Calculated properties

Ag2Al2Cu (I4mm) by r2SCAN+rVV10 => E_f -0.03 eV atom⁻¹
zirconium monosilicide (Cmmm), on the lattice of TaSi by DFT-r2SCAN => near-Fermi-level density of states (DOS, window half-width ≈ 0.2 eV) 0.450 states/eV per atom, average band velocity magnitude at E_F 4.997 10⁵ m/s